Computed values

wurtzite ZnO doped with Al (4.17% of cation sites), charge-compensated by cation vacancies (2.08% of cation sites) (fully relaxed, one Zn45Al2O48 SQS, uniform switching through the layered hexagonal (P6_3/mmc) structure) was studied in r2SCAN meta-GGA, where its c-axis spontaneous polarization, half the polarization change on switching equals 84.9 μC cm⁻².